DFT results

Q: What does r2SCAN ΔSCF on HSE06 geometries give for an O atom (bonded to 1 Ge at 1.73 Å and 2 Hf at 2.11 to 2.37 Å; 1.1 Å into the amorphous HfO2 from the interface) in a stack of HfO2 on Ge(001) (remark: atoms' shifts narrowly missed their lab check; one small model of the interface)?
A: The O 1s core-level shift with respect to the mean binding energy in the a-HfO₂ interior is 0.11 eV.

Task: estimate the LAK ΔSCF on r2SCAN geometries result for an O atom (neighbours Ga at 1.88 Å (which has 5 O), Ga at 1.92 Å (5 O), Ga at 1.96 Å (5 O)) in amorphous Ga₂O₃ (pristine, quenched model 4) (remark: not checked against measurements; a learned potential made the glass).
Answer: EB(O 1s) − ⟨EB(O 1s, defect-free film)⟩ -0.44 eV

Task: estimate the PBEsol ΔSCF on HSE06 geometries result for an O atom (bonded to 2 Si at 1.62 to 1.63 Å with an angle of 123°; 2.1 Å into the amorphous SiO2 from the Si/SiO2 interface at the channel's upper face) in a stack of film of HfO₂ on nitrided-SiO₂/Si(001) (remark: atoms' shifts narrowly missed their lab check; one small model of the interface).
Answer: O 1s CLS (ref. mean BE inside a-SiO₂ on the upper channel surface) -0.26 eV, initial-state contribution to the O 1s core-level shift relative to the mean line position inside the amorphous SiO₂ on the upper face of the channel -0.22 eV and screening term in ΔEB(O 1s), with zero at the interior mean of the a-SiO₂ film on the top surface of the channel -0.04 eV

Q: What does PBEsol ΔSCF on r2SCAN+rVV10 geometries give for an O atom (bonded to H and C, and to Ta of the surface) of intact adsorbed iPrOH on bare cubic TaN(100), distorted (coverage 0.65 per nm²) (remark: not checked against measurements; the thin slab distorts; the surface is metastable, as it has a lower form; the slab is probably too thin, so it may be 0.4 eV off)?
A: The core-level O 1s binding-energy shift (relative to O bonded to H and C in gaseous iPrOH, after adding the adsorbate-free surface's work function) is -0.79 eV.

Q: What does r2SCAN ΔSCF on HSE06 geometries give for an O atom (bonded to 1 H at 0.97 Å and 1 Si at 1.60 Å with an angle of 125°; bonded to the added H; 1.2 Å into the amorphous SiO2 from the interface at the C face (000-1) of 4H-SiC) at interstitial H (charge 0; spin moment 1 μB; 1.0 Å into the amorphous SiO2 from the interface at the C face (000-1) of 4H-SiC) in a stack of nitrided SiO₂ on the (0001) and (000-1) faces of 4H-SiC (remark: atoms' shifts narrowly missed their lab check; one small model of the interface; the mean of any spin-split line; the H stays a proton, with its electrons on the stack's own atoms)?
A: The O 1s binding energy shift with respect to the same atom without the defect is -0.01 eV.

Q: What does HSE06 ΔSCF give for an O atom (bonded to 1 P at 1.61 Å and 1 Si at 1.62 Å with an angle of 143°; bonded to the added P; 4.2 Å into the amorphous SiO2 from the interface) at a Si dangling bond (backed by three O) with P in place of the Si (charge 0; 3.1 Å into the amorphous SiO2 from the interface) in a stack of SiO₂ on (001)-oriented Si (remark: atoms' shifts narrowly missed their lab check; one small model of the interface)?
A: The O 1s binding energy shift relative to the average inside the defect-free amorphous SiO₂ is -0.23 eV.

Q: What does PBEsol ΔSCF on r2SCAN+rVV10 geometries give for an O atom (bonded to H and C, and to W of the surface) of intact adsorbed EtCOOH on clean (110) surface of tungsten (adsorbed at an areal density of 0.88/nm²) (remark: not checked against measurements)?
A: The core-level O 1s binding-energy shift (relative to O bonded to H and C in gaseous EtCOOH, after adding the adsorbate-free surface's work function) is -1.71 eV.

Task: estimate the PBEsol ΔSCF on HSE06 geometries result for an O atom (bonded to 1 Ga at 1.88 Å, 1 Zn at 1.99 Å and 1 In at 2.17 Å; 4.3 Å into the amorphous InGa3Zn2O8 from the interface) in a stack of a-Al₂O₃/a-InGa₃Zn₂O₈ stack (remark: atoms' shifts narrowly missed their lab check; one small model of the interface).
Answer: O 1s core-level shift with respect to the mean binding energy in the a-InGa₃Zn₂O₈ interior -0.42 eV, initial-state shift ΔEB of the O 1s level relative to its mean in the interior of the amorphous InGa₃Zn₂O₈ -0.28 eV and final-state term of ΔEB(O 1s) relative to the mean line inside the a-InGa₃Zn₂O₈ -0.14 eV